Within r²SCAN, an In atom (bonded to 5 O; to 6 O without the defect; 2.63 Å from the defect) at an O vacancy (charge +2; the missing O was bonded to 3 In; nearest metals In at 2.6 Å, In at 2.6 Å, In at 2.7 Å, In at 3.1 Å and In at 3.5 Å) in amorphous multicomponent oxide with In, Ga and Zn cations in a mole ratio of 3:1:1 (remark: such values missed their lab check, which had only other elements; a learned potential made the glass) is found to have a C_Q(¹¹⁵In) of 135 MHz and an electric field gradient asymmetry parameter of 0.51.

Within HSE06 on r2SCAN geometries, a Ga atom (bonded to 5 O; 3.41 Å from the defect) at an O vacancy holding two H (charge 0; as two H on metals; the missing O was bonded to 1 In and 2 Ga; nearest metals Ga at 1.9 Å, In at 2.4 Å, In at 3.1 Å, Ga at 3.3 Å and Ga at 3.4 Å) in amorphous indium-gallium oxide (1:2 In:Ga) (remark: such values missed their lab check; a learned potential made the glass; includes a lasting rearrangement of the glass) is found to have a NQCC C_Q for Ga-71 of -14.9 MHz.

Within RPBE, S substituting for Al at the Σ3 (111)[1-10] symmetric tilt grain boundary in RuAl with the CsCl structure (Γ = 1/0.62 atoms/nm²) (remark: not checked against measurements; the fracture surfaces are metastable) is found to have a ΔW_sep per solute atom (Rice-Wang), solute at the most stable site of either fracture surface, negative for embrittlement of -2.00 eV.

Within r²SCAN, Hg_Ga in gallium nitride (GaN) (most favourable atomic arrangement for each defect charge) (remark: not checked against measurements) is found to have a lowest diagonal component of the elastic dipole tensor in its principal axes, for charge state +1 and a Fermi level at the valence band edge (positive if it swells the crystal) of 10.5 eV, an intermediate principal value of the elastic dipole tensor (positive = expansive) for charge state +1, Fermi level at the VBM of 10.5 eV and a maximum eigenvalue of the elastic dipole tensor P_ij for q = +1 and E_F = E_VBM (positive = expansive) of 14.9 eV.

the second transition state in the aqueous cleavage of the Ga-P bond of Ga(OH)2(H2O)-PH2 (a cluster model of GaP) by acid hydrolysis with H3O⁺ (1 further explicit water, etchant at 1 mol/L, hydrolysis; at this point: Ga-P breaks) was studied in B3LYP-D4/C-PCM, where its internuclear distance of the scissile Ga–P bond to the leaving group equals 3.743 angstrom and its imaginary frequency (absolute value) equals 39 cm^-1.

An F atom (in F3Si; bonded to Si; one of 3 alike) of reacted SiF4 (split into F3Si (on Si) and F (on Si)) on NiSi(010) (clean surface, Pnma indexing, b = shortest axis) (0.89 nm⁻² coverage) was studied in r2SCAN ΔSCF on r2SCAN+rVV10 geometries (remark: its lab check passed, but had no case like this; the thin slab distorts; the surface is metastable, as it has a lower form; other products may be lower), where its Fermi-referenced F 1s XPS binding energy calibrated to a single measured peak equals 686.08 eV.

S substituting for Si at the coincidence interface of C54 TiSi2(001) with Si-terminated 3C-SiC(111) (solute coverage of one atom per 0.59 nm², surface unit cells matched 3:7, relative rotation 10.7°, 1.6% and 1% strain on SiC, a < b < c setting) was studied in PBEsol (remark: the same calculation in r2SCAN missed its lab check; an idealized interface, with no sites tried inside the SiC), where its Rice-Wang change in work of separation per solute atom, solute on the TiSi2 fracture surface (negative if embrittling) equals -0.91 eV.

Within ωB97M-V//ωB97X-D3(BJ), gaseous RhF(CO)2 (name: dicarbonylfluororhodium) is found to have a r_rms of the extra electron's orbital in the relaxed anion of 1.8 angstrom.

Within PBE0-D3(BJ) on r2SCAN+rVV10 geometries, the reaction Si-O + H2O → Si-OH + H-O of one molecule with one Si-O bond in amorphous MgSiO3 (at one 1.55 Å bond picked for a low transition state, with the attacked Si bonded to 4 O, and the leaving O to 1 Si and 1 Mg at an angle of 151° to the bond) (remark: the same calculation in r2SCAN+rVV10 missed its lab check on reaction energies; a learned potential made the glass; other bonds change too; the search is unsure in glasses with a metal; the attacked bond doesn't fully break) is found to have a product-state energy with the free molecule plus empty glass as the zero of energy (negative = more stable) of -0.31 eV.

Within PBEsol on r2SCAN geometries, the mean line of the regular O atoms 3 to 5.5 Å from the metal in the monoclinic HfO2(001) in a stack of m-phase HfO2(001) film between TiN(111) contacts (remark: one small model of the interface) is found to have a 1σ site-to-site variation in initial-state ΔBE(O 1s) of 0.31 eV.

Interstitial C next to interstitial H in 4H-SiC (P63mc) (4H polytype, charge 0, spin 1/2, about Cs symmetry, nucleus: Si with 4 C at 1.77 to 1.89 Å, 1.77 Å from the atom with the most spin) was studied in HSE06, where its net spin within the atom's Voronoi cell equals 0.009 electrons, its N_s↑ − N_s↓ in the atom's PAW sphere equals -0.004 electrons, its PAW-sphere p spin population of the atom equals -0.010 electrons and its integrated d spin density inside the atomic PAW sphere equals 0.012 electrons.

The (Zn_Si + Fe_i) complex in silicon (Si) (charge -1, spin 3/2, about C3v symmetry, nucleus: Si with 4 Si at 2.34 to 2.39 Å and 1 Fe at 2.46 Å, 2.46 Å from the atom with the most spin, mean of 3 alike) was studied in r2SCAN on HSE06 geometries (remark: the isotropic part lacks core polarization), where its ²⁹Si isotropic hf coupling (A_xx + A_yy + A_zz)/3 equals -5.05 MHz and its silicon-29 dipolar hyperfine coupling constant (A∥ − A_iso)/2 equals 1.58 MHz.

the gas-phase dissociation BMe2F → BMeF + CH3 was studied in r2SCAN-D4//ωB97X-D3(BJ) (remark: not checked against measurements), where its BDE at 0 K equals 4.19 eV.

TiCl4 adsorbed on bare rutile GeO2(110) (coverage 0.93 per nm², intact) was studied in RPBE-D3//r2SCAN+rVV10 (remark: not checked against measurements; partly dissociated, with a bond stretched by over 18%; depends on the slab's thickness; at best metastable, as a reacted form is lower in r2SCAN+rVV10), where its adsorption energy E_ads (negative = exothermic) equals -0.88 eV.

Within r2SCAN+rVV10, a freestanding (100)-oriented tetragonal ZrO2 (P42/nmc) thin film with a thickness of 8 cation layers (indexing cell 3.6 Å × 3.6 Å × 5.2 Å, O-to-NH substitution density of 3 per 37 Å² per side) (remark: the same calculation in HSE06 missed its lab check; it may have no barrier to the lower form; sensitive to the arrangement of H; only metastable; the k-mesh can miss a band edge) is found to have an ionisation energy from the bulk band edge (face with the higher vacuum level) of 5.70 eV and an ionisation energy from the bulk band edge (face with the lower vacuum level) of 5.61 eV.

Within HSE06 (relaxed in HSE06), substitutional F on the O site in amorphous In-Zn-O (In:Zn = 1:1) (average over sites, Fermi energy at the conduction band bottom, with respect to ½F2 and ½O2) (remark: a learned potential made the glass; not checked against measurements; the sites that gave a value needn't be typical; some sites trap no further electrons; some of its traps are shallow in r2SCAN, and may ionise in a larger cell) is found to have a formation energy in charge state -1 of 0.95 eV.